Calculated properties

Compound & Space group & System & Method & Result \\
\hline
In$_2$PSb & C2/m, no. 12 & - & DFT-PBEsol & DOS within ~0.2 eV of E$_F$ 0.465 states/eV per atom; mean Fermi velocity ⟨v$_F$⟩ 8.155 10⁵ m/s; Hill shear modulus 21.99 GPa; aggregate Young's modulus Y (VRH) 59.35 GPa; VRH Poisson's ratio 0.350; polycrystalline longitudinal elastic wave velocity v$_l$ 3.777 km/s \\
YCu$_4$Zn$_2$ & I4/mmm, no. 139 & - & DFT-r2SCAN & DOS within ~0.2 eV of E$_F$ 0.452 states/eV per atom \\
CoAuSn4 & P4/mmm & - & DFT-r2SCAN & DOS within ~0.2 eV of E$_F$ 0.471 states/eV per atom; Drude ħω_p (rms average over x, y and z) 4.919 eV; free-carrier plasma energy in the ab plane 4.862 eV; intraband plasma frequency ω$_p$ (E ∥ c) 5.031 eV; ⟨ρλ⟩ (orientational average) 15.52 10⁻¹⁶ Ω m²; basal-plane ρλ 16.41 10⁻¹⁶ Ω m² \\
CsCdBi & P4/nmm, no. 129 & - & BEEF-vdW & DOS within ~0.2 eV of E$_F$ 0.140 states/eV per atom \\
Rh$_2$CdHg$_3$ & Cmmm, no. 65 & - & r2SCAN+D3(BJ) & DOS within ~0.2 eV of E$_F$ 0.338 states/eV per atom \\
FePtAgNi$_5$ & P4/mmm, no. 123 & - & DFT-PBEsol & DOS within ~0.2 eV of E$_F$ 1.120 states/eV per atom; spin polarization ratio near the Fermi energy -62.07 %; Hill shear modulus 81.17 GPa; aggregate Young's modulus Y (VRH) 215.9 GPa; C$_{11}$ 294.1 GPa; C$_{12}$ 166.8 GPa \\
LaPtP & P6$_3$/mmc, no. 194 & using the LaPtAs cell parameters & LDA (VWN) & DOS within ~0.2 eV of E$_F$ 0.308 states/eV per atom \\
YScP$_2$ & R$\bar{3}$m, no. 166 & - & WC & DOS within ~0.2 eV of E$_F$ 0.127 states/eV per atom \\
Cu$_2$Te$_2$S & C2/m, no. 12 & -1.5% equibiaxial strain in (001) & DFT-r2SCAN & DOS within ~0.2 eV of E$_F$ 0.440 states/eV per atom; strain energy per atom 1.669 meV per atom; mean in-plane stress (negative in compression) -0.790 GPa \\
Ca4Cu3AuGa2 & Cm & +2% biaxial strain in the (001) plane & DFT-r2SCAN & DOS within ~0.2 eV of E$_F$ 0.465 states/eV per atom; strain energy per atom 6.056 meV per atom; mean in-plane stress (negative in compression) 2.200 GPa \\
Au$_3$BiS$_4$ & I$\bar{4}$2m, no. 121 & - & DFT-HSE06 & DOS within ~0.2 eV of E$_F$ 0.422 states/eV per atom \\
Au$_3$SeF$_2$ & Immm, no. 71 & - & HISS & DOS within ~0.2 eV of E$_F$ 0.132 states/eV per atom \\